gamma-cuprous iodide | RPBE | heat of formation -0.1 eV atom⁻¹; vs experimental value: formation enthalpy -0.352 eV/atom (zincblende)
orthorhombic Al2NiY in Cmcm | DFT (r2SCAN) | heat of formation -0.7 eV atom⁻¹
cubic Sr(NO3)2 (strontium nitrate) in Pa-3 | rVV10 | heat of formation -1.2 eV atom⁻¹; vs experimental value: formation enthalpy -978 kJ/mol (298 K)
D88 Zr5Si3 | MACE-MPA-0 (a learned potential that was trained on PBE), at its own relaxed structure and not DFT's | heat of formation -0.8 eV atom⁻¹; vs experimental value: formation enthalpy -0.7464 eV/atom (hexagonal)
corundum-type Nb2Co4O9 | HSE06+D3 (remark: D3 may have made this false) | heat of formation -2.1 eV atom⁻¹
Cs2Hg6S7 in P42nm | r²SCAN0 | heat of formation -0.6 eV atom⁻¹
fluorite-type CoSi2 in Fm-3m | OFR2 | heat of formation -0.5 eV atom⁻¹; vs experimental value: formation enthalpy -24.6 kcal/mol (298 K)
Fe2P-type Pt2Ge in P-62m | revPBE+D3 | heat of formation -0.4 eV atom⁻¹